Calculated properties

reduced-density amorphous InGaZnO4 (ρ = 4.75 g cm⁻³), O atom (bonded to 1 Ga and 2 Zn; 2.69 Å from the defect) at an O vacancy holding one H (charge +1; as H on metal; the missing O was bonded to 2 In and 1 Ga; nearest metals Ga at 1.9 Å, In at 2.4 Å, In at 2.9 Å, Zn at 3.3 Å and Zn at 4.0 Å) / DFT-r2SCAN (remark: such values missed their lab check; a learned potential made the glass) / C_Q (e²qQ/h) of ¹⁷O: -4.15 MHz / electric-field-gradient (EFG) asymmetry η: 0.85